Simulation summary

loss of one H from SiHOC(CF₃)(CHC(CF₃)(O))* to form SiOC(CF₃)(CHC(CF₃)(O))* and H* on rhodium (111) by rev-vdW-DF2 (remark: not checked against measurements) → reaction energy E_rxn, non-interacting separate adsorbates -0.20 eV
formation of Mo(NH)I₃* and HI* from Mo(HI)(NH)I₃* on the Mo/N-terminated (001) facet of β-phase Mo₂N by RPBE//rev-vdW-DF2 (remark: this method puts whole depositions too far uphill; the program warned about an electronic state) → reaction energy E_rxn, non-interacting separate adsorbates -0.29 eV
amorphous TiO₂ with 4.1 OH per 100 Å² of surface, reaction [C6H5N]H* + Ru(EtCp)2 → [C6H5N]Ru(EtCp)* + EtCpH (Ru(EtCp)2 = bis(ethylcyclopentadienyl)ruthenium) at a full inhibitor layer of aniline (bound by aniline + OH* → C6H6N* + H2O; 2.7 per nm²), 1.46 nm² supercell by HSE06-D3(BJ)//r²SCAN+rVV10 (remark: not checked against measurements; one patch of a glass that a learned potential made; the separated products may be too high) → ΔE, separated reactants → separated products 1.47 eV
bond scission of adsorbed BCl₂ that gives BCl* and Cl* on tungsten (110) by optB88-vdW//rev-vdW-DF2 (remark: not checked against measurements) → reaction energy E_rxn, non-interacting separate adsorbates -1.20 eV